DFT results

AlF3 adsorbed on Al-terminated Ni2Al3(10-11) by detailed balance with unit sticking on optB88-vdW//rev-vdW-DF2 (remark: the same calculation in rev-vdW-DF2 missed its lab check on binding energies) -> log10(k_des/s⁻¹) at 200 °C -11.2, log10(k_des/s⁻¹) at 300 °C -6.4, log10(k_des/s⁻¹) at 400 °C -3.0
Al(N(CH3)2)2(Me-amd) adsorbed on Al-terminated NiAl(100), Me-amd: N,N'-dimethylacetamidinate by detailed balance with unit sticking on optB88-vdW//rev-vdW-DF2 (remark: the same calculation in rev-vdW-DF2 missed its lab check on binding energies) -> log10(k_des/s⁻¹) at 200 °C -20.6, log10(k_des/s⁻¹) at 300 °C -13.0, log10(k_des/s⁻¹) at 400 °C -7.6